DFT results

[r2SCAN+D3(BJ)] LaO4Y in Cm, no. 8, (010) face, thickness t = 5.9 Å: CBM depth below vacuum = 0.96 eV
[HSEsol] ordered GaAs0.4Sb0.6 in I-4m2, no. 119, (100) face, thickness t = 6.3 Å: CBM depth below vacuum = 4.53 eV
[PBEsol] Na2Se3Zr in C2/m, no. 12, (010) face, thickness t = 6.0 Å: CBM depth below vacuum = 4.79 eV
[r2SCAN+D3(BJ)-ATM] AgLaSSrTe2 in Cmcm, no. 63, (010) face, thickness t = 14.4 Å: CBM depth below vacuum = 2.39 eV
[r2SCAN] Bi3Br2NaO4 in Amm2, no. 38, (110) face, thickness t = 3.9 Å: CBM depth below vacuum = 2.75 eV
[HSE06] Cl4Cs2O2Pu in C2/m, no. 12, (001) face, thickness t = 17.7 Å: CBM depth below vacuum = 4.72 eV
[LDA] Sc2Se3 in P2_1/m, no. 11, (010) face, thickness t = 5.7 Å: CBM depth below vacuum = 4.55 eV
[r2SCAN] CHf2N4 in P-3m1, no. 164, (10-11) face, thickness t = 14.2 Å: CBM depth below vacuum = 2.76 eV
[LDA] InS3Sc, point defect La_Sc in a sheet, on 1 of 4 sublattice sites (remark: doubtful): CBM depth below vacuum = 4.80 eV
[LAK] GaInS3 in Cmc2_1, no. 36, two-dimensional crystal, 2-layer slab: CBM depth below vacuum = 4.29 eV
[PBEsol] Al2As6Ga3In in C2, no. 5, (100) face, thickness t = 6.1 Å: CBM depth below vacuum = 4.84 eV
[mBEEF] ordered In0.5Ga0.5S in Cm, no. 8, two-dimensional crystal, layer number N = 1 (remark: doubtful): CBM depth below vacuum = 3.60 eV
[PBEsol] AgCd2GaS4 in I-42m, no. 121, (100) face, thickness t = 5.7 Å: CBM depth below vacuum = 4.56 eV
[SG4] ScSe3Si, point defect Ge_Si in a sheet, on 1 of 8 sublattice sites: CBM depth below vacuum = 4.81 eV
[LDA] monoclinic O2Zr in P2_1/c, no. 14, (110) face, thickness t = 10.9 Å: CBM depth below vacuum = 2.52 eV; vs measured: O2Zr (phase not stated): electron affinity = 2.07 eV
[PBEsol+U] BeTe2Zn in Pna2_1, no. 33, (010) face, thickness t = 4.1 Å: CBM depth below vacuum = 3.15 eV
[WC] AlAs5BGa3 in Cm, no. 8, (010) face, thickness t = 7.7 Å: CBM depth below vacuum = 4.25 eV
[HSEsol] SbS2 in C2/m, sheet, 1 layer: CBM depth below vacuum = 3.16 eV
[vdW-DF-C09] MoO4Zn in C2/c, no. 15, two-dimensional crystal, 2-layer slab: CBM depth below vacuum = 5.14 eV
[TM] CuFrO2 in Cmcm, no. 63, (100) face, thickness t = 13.7 Å: CBM depth below vacuum = 2.56 eV
[r2SCAN+rVV10] CdO6SnW in P4_2nm, no. 102, (100) face, thickness t = 7.3 Å: CBM depth below vacuum = 5.19 eV
[r2SCAN] Bi2Se2Te in Immm, no. 71, (100) face, thickness t = 10.6 Å: CBM depth below vacuum = 4.59 eV
[PBEsol] Pb3CdSeTe3 in Amm2, (010) surface, 8.8 Å film: CBM depth below vacuum = 3.81 eV
[PBEsol] Bi3O6Sc in P2_1/c, no. 14, (010) face, thickness t = 12.3 Å (remark: doubtful: the cell isn't fully relaxed): CBM depth below vacuum = 3.17 eV
[vdW-DF3-opt2] CuO2Rb in Cmcm, no. 63, (100) face, thickness t = 4.9 Å: CBM depth below vacuum = 2.05 eV
[HSE06+D3] SrBiSe2F in P4/nmm, sheet, 2 layers: CBM depth below vacuum = 4.73 eV
[HSE06] BiIrSe in P2_13, no. 198, (001) face, thickness t = 12.6 Å: CBM depth below vacuum = 4.22 eV
[r2SCAN] GeMgSr in Pnma, no. 62, (001) face, thickness t = 12.7 Å: CBM depth below vacuum = 2.13 eV
[HSE06] Al4AsPSb2 in Cm, no. 8, (010) face, thickness t = 8.3 Å: CBM depth below vacuum = 4.02 eV
[HSE06] MgH2OCl2 in Pnma, (001) surface, 11.3 Å film: CBM depth below vacuum = 2.56 eV
[LDA] Br6CdV2, two-dimensional crystal: CBM depth below vacuum = 3.81 eV
[r2SCAN] AtCaHO in C2/m, no. 12, (010) face, thickness t = 6.2 Å: CBM depth below vacuum = 1.92 eV